First-principles data

In at the Hg position (site 2 of 2) in cadmium mercury zinc telluride (Cd3Hg2ZnTe6) in No. 156 (x_In = 12.5%) was studied in PBE, where its lattice constant a equals 4.651 Å, its lattice constant c equals 22.81 Å, its mean distance from the doped site to its 4 nearest neighbours equals 2.895 Å and its change in volume per atom equals 0.779 %.
The (11-20) surface of GaBP2 in P3m1 (5.2 Å film) was studied in PBEsol, where its surface energy equals 0.79 J/m².
HfZrGe2O8 in I-4m2 was studied in PBE, where its hole mass (harmonic mean over directions) equals 2.333 m_e.
magnesium zinc vanadium fluoride (MgZnV2F10) in No. 5 was studied in HSE06, where its calculated band gap equals 3.27 eV.
Within LAK, the (100) surface of SrLaGaO4 in I4mm (5.8 Å film) is found to have an ionization potential of 4.52 eV.
Within r2SCAN+rVV10, Sb at the Se position in YSeH in No. 187 (1 out of 8) is found to have a net spin moment of the cell of 0.926 μB and a largest spin moment on one atom of 0.259 μB.
The (100) surface of AgNiIn intermetallic in No. 107 (t_film = 7.9 Å) was studied in LDA, where its density of states within about 0.2 eV of the Fermi level equals 0.573 states/eV per atom.
Within PBEsol, the (100) surface of Cu4Al3 in C2/m (4.2 Å film) is found to have a surface energy of 1.55 J/m².
Within r2SCAN+rVV10, an ultrathin sheet of SiSSe in No. 156 (3L) is found to have a cleavage energy of 0.31 J/m².
Within r²SCAN, a neutral Ge interstitial in SnGe6Si in P3m1 (32-atom cell) is found to have a largest shift of a host atom of 1.893 Å.
Within r²SCAN, In3GaAlP5 in R3m (remark: doubtful: it includes the strain energy of another functional's geometry) is found to have a formation energy of -0.44 eV per atom.
Within PET-OMat-S (machine-learned potential), Ag3Cd3Sn2 in Pmm2 is found to have a shear modulus (Hill average) of 8.80 GPa and a Young's modulus (Hill average) of 24.95 GPa.
Within PBE+D3(BJ), a neutral In interstitial in indium aluminum arsenide (In2AlAs3) in No. 119 (relative to the pure elements, supercell of 30 atoms) (remark: doubtful: it includes the strain energy of another functional's geometry) is found to have a formation energy of 2.47 eV.
Within PBE, cubic tin(IV) oxide in No. 205 is found to have a calculated band gap of 0.80 eV. When SnO2 (P42/mnm) is measured, the band gap is 3.7 eV (n-type).
SnHf2SiO8 in No. 119 was studied in HSE03, where its calculated band gap equals 4.83 eV.
AlIn4P2As3 in No. 119 was studied in PBEsol, where its lowest optical phonon at the zone centre (negative if imaginary) equals 44.73 cm⁻¹.